r2SCAN+U predicts that O8SnV3 (P1, no. 1) (600 K) has a frequency at which the normalised accumulated lattice thermal conductivity for 100 nm crystallites reaches 50% of 100 cm^-1 and a frequency at which the normalised accumulated lattice thermal conductivity for 100 nm crystallites reaches 90% of 313 cm^-1.